DFT results

Sr₄S₃Se (Pm3̄m, cubic) / HSE06 / calculated band-gap energy 3.34 eV
Zr₂PdAl₃ (R3̄m, rhombohedral) / EAM (force field) (remark: doubtful: it relaxed to a cell whose proportions differ from the given one's by over 8%) / cell volume per atom 18.3 Å³/atom